Calculated properties

Formula  Space group  Case  Method  Result
monoclinic HfSSe  C2/m  2D sheet, 1 layer  rev-vdW-DF2  hole mass (harmonic mean over directions) 0.191 m_e
Nb2AsP  Imm2  (010) surface, 8.5 Å film  PET-OMat-S (machine-learned potential)  surface energy 2.38 J/m2